Computed values

amorphous HfO2 surface bearing 6.7 OH groups per nm², reaction O-H* + Hf(OiPr)4 → O-Hf(OiPr)3* + iPrOH (Hf(OiPr)4 = tetraisopropoxohafnium), A = 2.39 nm² per cell by optB88-vdW//r2SCAN+rVV10 (remark: r2SCAN+rVV10 missed its lab check on barriers; one patch of a glass that a learned potential made) → activation energy from the adsorbed state 0.77 eV, E_TS − E(separated reactants) -2.59 eV
bare NiAl(110), reaction MoCl5 → MoCl4* + Cl* at a full inhibitor layer of butanethiol (bound by BuSH → C4H9S* + ½ H2; 6.5 per nm²), 0.92 nm² cell by rev-vdW-DF2//r2SCAN+rVV10 (remark: not checked against measurements; a higher saddle may lie on the way; a surface atom is drawn up, over an unknown barrier; an unconfirmed saddle; the adsorbed precursor is ionized, so this holds only at about one per cell; the inhibitors move aside, over an unknown barrier) → activation energy from the adsorbed state 1.94 eV
methylated a-SiO2 (SiOCH model) with 2.8 Si-CH3 and 1.4 OH per nm², reaction CCTBA → Co2(CO)5(C6H10)* + CO (CCTBA = dicobalt hexacarbonyl tert-butylacetylene), A = 1.45 nm² per cell by rev-vdW-DF2//r2SCAN+rVV10 (remark: r2SCAN+rVV10 missed its lab check on barriers; from a constrained structure, not a true saddle; one patch of a glass that a learned potential made; the slab may have a lower form) → activation energy from the adsorbed state 1.48 eV, E_TS − E(separated reactants) 0.82 eV
bare TiN(100), reaction MoO2(acac)2 → C10H13MoO6* + H* (by C-H scission, on the surface's metal atoms; MoO2(acac)2 = bis(acetylacetonato)dioxomolybdenum) at a full inhibitor layer of butanethiol (bound by BuSH → C4H9S* + ½ H2; 5.6 per nm²), 1.78 nm² cell by r2SCAN+rVV10 (remark: not checked against measurements; from a constrained structure, not a true saddle; its electronic state is in doubt; the reference layer relaxed to a lower form) → activation energy from the adsorbed state 4.16 eV